Compound	Space group	Functional	Heat of formation [eV per atom]
CsRbMnF6	F-43m	r²SCAN+U	-2.9
Ba2ScPt7As3	I-4m2	DFT-r2SCAN	-0.9
AgRuO3	R-3c	DFT-r2SCAN	-0.8
Ca5(AsO4)3(O2)	P6_3/m	DFT-r2SCAN	-2.4
Nb4In2CN	P-3m1	DFT-r2SCAN	-0.6
Li3MoBr8	P2	r²SCAN+U+rVV10	-1.1
Zr2Ru3In	P4/mmm	DFT-r2SCAN	-0.5
Sc5Co2As	I4/mcm	DFT-r2SCAN	-0.5
ZrNb6Cl18	R-3	r²SCAN+rVV10	-1.7
Ag2AsPS4	P1	r²SCAN+rVV10	-0.1
Tl5LaCl8	I-4	r²SCAN+rVV10	-1.7
V8Mn2Fe	C2/m	DFT-r2SCAN	-0.1
Ba2InPbP	P2_1/m	r²SCAN+rVV10	-0.9
La2ScMg6	P6/mmm	DFT-r2SCAN	-0.1
Mg5Pd6Al	Immm	DFT-r2SCAN	-0.8
V2WRu	P4/mmm	DFT-r2SCAN	-0.3
Sr2Au5Al	I4mm	DFT-r2SCAN	-0.6
MgPd5In2	I4/mmm	DFT-r2SCAN	-0.6
Ca3Ir2Zn3	Cmcm	DFT-r2SCAN	-0.4
LiCoCl3	P2_1/m	r²SCAN+U+rVV10	-1.4
AgTiF6	C2/m	r²SCAN+rVV10	-2.8
LaAl4Am3O12	C2	DFT-r2SCAN	-3.4
Ni4Al11	P-1	DFT-r2SCAN	-0.4
Hf2ZrIn	I4/mmm	DFT-r2SCAN	-0.2
Ti5B6	Cmmm	DFT-r2SCAN	-1.0
FeTcF6	P-1	r²SCAN+U	-2.5
Hf3Nb3Sn2	R32	DFT-r2SCAN	-0.2
YMn6Ge6	Immm	DFT-r2SCAN	-0.3
La2ScIn3	P4/mmm	DFT-r2SCAN	-0.6
ScZrNi2Sb2	I-42d	DFT-r2SCAN	-0.9
KIr2As2	I4/mmm	DFT-r2SCAN	-0.5
BaV13O18	P1	r²SCAN+U	-2.5